First-principles data

Calculations on a neutral Ge vacancy (site 2 of 2) in Ge3SiO8 (space group C2) (24-atom cell) with r²SCAN yield a mean outward shift of the defect site's first shell of neighbours of -0.366 Å and a largest shift of a host atom of 0.705 Å.
Calculations on Mo with GGA-PBEsol yield a density of states within about 0.4 eV of the Fermi level of 0.648 states/eV per atom.